Calculated properties

Calculations on Ti2RhCuAl8 (P4/mmm) with HSE06 yield a DOS within ~0.4 eV of E_F of 0.380 states/eV per atom.

Calculations on ScAuIn (P-6m2) with LDA yield a calculated band gap E_g of 0.0 eV.

Calculations on Sn replacing Ti (Sn_Ti) in TiGaF6 (R-3) (substituted fraction x = 1/4) with PBEsol+DMFT yield a largest long-lived d-shell local moment in the paramagnetic state of 0.978 μB and a maximum instantaneous local moment of a d shell of 1.244 μB.

With HSE06, we obtain for the (010) double perovskite Sr2YTaO6 surface (8.8 Å thick film) an average distance from each atom to its closest neighbor of 2.071 Å, a geometric slab thickness excluding atomic radii of 7.822 Å and a minimum interatomic distance of 1.859 Å.

Calculations on a neutral Te-site vacancy (V_Te) (next to 1 Bi, 3 In and 2 Sb) in In2BiSbTe4 (P2/m) (32 atoms per supercell, pure elements as reference) with HSE06 (remark: doubtful: it includes the strain energy of another functional's geometry) yield an energy of formation of 1.1 eV.

With r2SCAN, we obtain for FeAl2Cd4 (C2/m) a density ρ of 7.051 g cm⁻³, an average distance from each atom to its closest neighbor of 2.655 Å, a lattice constant a of 7.069 Å, a unit-cell parameter b of 8.242 Å, a length of lattice vector c of 9.073 Å and a lattice parameter β (conventional cell) of 94.49 deg.

With HSE06, we obtain for O replacing N (O_N) (site 1 of 3) in Hf3Cr2C2N3 (R3m) (substituted fraction x = 1/12) a net spin magnetic moment per cell of 21.11 μB and a highest spin moment of any atom of 2.574 μB.

Calculations on a (110) film of TiTaMn (around 11 angstroms thick, outermost manganese swapped out for iron) with OFR2 yield a work function φ of 4.3 eV.

With PBEsol, we obtain for Cu replacing Cr (Cu_Cr) in WCr4Ga (F-43m) (substituted fraction x = 1/16) a substitutional energy of 1.1 eV.

With HSE06, we obtain for Cs2NbOCl5 (I4mm) a calculated widest DOS gap near the Fermi level E_F of 3.392 eV and a calculated gap between the highest occupied and lowest unoccupied levels of 3.392 eV.

With PBEsol, we obtain for the (100) UOSe surface (P4/nmm) (5.7 Å thick film) a highest spin moment of any atom of 1.817 μB.

Calculations on Nb replacing Ta (Nb_Ta) in Ba3Ta2O7 (I4/mmm) (25% Nb substitution) with MVS yield a DOS within ~0.4 eV of E_F of 0.255 states/eV per atom.